DFT results

Zn2Ru2YC [P4/mmm, #123], neutral Y vacancy defect, vs. pure elements, 24 atoms/cell | PET-OMAD-S (machine-learned potential) | ΔEf: 4.00 eV
MgBaS2O8 [R-3, #148], neutral Ba vacancy defect, vs. pure elements, 48 atoms/cell | r²SCAN | ΔEf: 12.02 eV